Computed values

| Crystal | Symmetry | System | Theory | Remark | Result |
|---|---|---|---|---|---|
| ordered CuBTe1.5Se0.5 | C2 | temperature: 300, mass of: Te, mass: 32.1 | Boltzmann equation in r²SCAN, with Te's mass set to 32.1 | - | share of κ_lat due to interband phonon tunnelling at 300 K (r2SCAN, Boltzmann equation, mass substitution on one element) 1.39 %; four-phonon contribution to the total scattering rate of heat-carrying phonons at 300 K with one element's mass modified (BTE, r2SCAN) 6.2 %; phonon mean free path at 50% cumulative lattice thermal conductivity at 300 K (BTE, r2SCAN, one element's mass changed) 183.2 nm; lattice thermal conductivity along the a axis at 300 K from the Boltzmann transport equation in r2SCAN with the atomic mass of one element changed 7.73 W m⁻¹ K⁻¹; phonon thermal conductivity along the b axis at T = 300 K from r²SCAN Boltzmann transport calculations with the mass of one atomic species modified 7.03 W m⁻¹ K⁻¹; r²SCAN Boltzmann transport lattice thermal conductivity κ_lat along c at 300 K with an artificial mass for one element 8.34 W m⁻¹ K⁻¹ |
| Li4V3OF11 | P1 | - | r²SCAN+U | the magnetic order is undecided | magnetization M 0.32 μ_B/atom |
| Ba3Cu4As4 | C2/m | (60-1) surface | DFT (r2SCAN) | - | WF 3.56 eV |
| NiTeO4 | P2_1/c | - | DFT (r2SCAN) | - | formation enthalpy -1.12 eV/atom |
| ThCu2In | Fm-3m | - | DFT (r2SCAN) | - | formation enthalpy -0.27 eV/atom |
| CuPtF6 | P-1 | - | r²SCAN+U | the magnetic order is undecided | largest local moment 0.82 μ_B; μ_0M_s 0.12 T; energy of the lowest non-ferromagnetic order relative to the ferromagnetic state 0.0 meV per magnetic atom |
| SrZn2O3 | Immm | - | DFT (r2SCAN) | without LO-TO splitting | highest-frequency Γ mode without LO–TO splitting 581 cm-1 |
| Mn5Ga2Si(2 0 1) | Cmcm | - | DFT (r2SCAN) | - | E_surf 1.63 J/m^2 |
| Ni4SnAs3 | Imm2 | - | DFT (r2SCAN) | - | shear modulus G 56 GPa; modulus of elasticity in tension 150 GPa |
| ordered Ba0.5Sr0.5TiO3(1 0 0) | P4/mmm | - | DFT (r2SCAN) | - | E_surf 1.18 J/m^2 |
| SrHf3N4 | P6_3/mmc | - | DFT (r2SCAN) | - | magnetization M 0.00 μ_B/atom |
| B20 OsSi | - | - | HSE06, on the structure from r²SCAN | - | high-frequency dielectric constant (HSE06) 17.07 |
| BiGa2S4 | P4/nnc | temperature: 300, mass of: Bi, mass: 70.0 | Boltzmann equation in the hybrid HSE06, with Bi's mass set to 70 | - | average lattice thermal conductivity at 300 K from the Boltzmann transport equation (HSE06, mass of one element changed) 4.71 W m⁻¹ K⁻¹; κ_L along the highest-κ_L direction with one element's mass modified (BTE, HSE06, 300 K) 6.66 W m⁻¹ K⁻¹; HSE06 Boltzmann-transport lattice thermal conductivity κ_l along the poorest-conducting direction at 300 K after mass substitution on one element 3.73 W m⁻¹ K⁻¹; lattice thermal conductivity anisotropy ratio κ_max/κ_min at 300 K (BTE, HSE06, one element's mass changed) 1.78; directionally averaged lattice thermal conductivity of the isotopically pure crystal at 300 K from the Boltzmann transport equation using HSE06, with an altered atomic mass for one element 4.79 W m⁻¹ K⁻¹; average fractional linewidth Γ/ω at T = 300 K from the HSE06 phonon BTE with a fictitious mass for one atomic species 1.65 % |
| Sc2NbN3 | P-3m1 | - | DFT (r2SCAN) | - | density 5.64 g/cm^3; signed distance to the hull of all other phases (positive above) 81 meV per atom; cohesive energy of the solid 6.70 eV/atom; density of states at the Fermi energy 0.21 per eV per atom |
| Na2AuSb | Cmcm | - | DFT (r2SCAN) | - | lattice thermal conductivity κ_a at 300 K from r2SCAN BTE calculations 0.74 W m⁻¹ K⁻¹; b-axis lattice thermal conductivity at 300 K from the Boltzmann transport equation with r2SCAN 0.62 W m⁻¹ K⁻¹; phonon thermal conductivity along the c axis at 300 K from r2SCAN Boltzmann transport calculations 0.91 W m⁻¹ K⁻¹; Λ_50 at 300 K (phonon BTE, r2SCAN) 14.5 nm; isotope-pure κ_ph at T = 300 K, averaged over directions (BTE, r2SCAN) 0.76 W m⁻¹ K⁻¹; fractional four-phonon contribution to the inverse lifetime of heat-carrying phonons at 300 K from Boltzmann transport theory at the r2SCAN level 20.6 % |
| CdGa4As4S | R3m | - | a fit to the RPA's screening (on r²SCAN's bands) | - | inverse screening length 1.19 Å⁻¹ |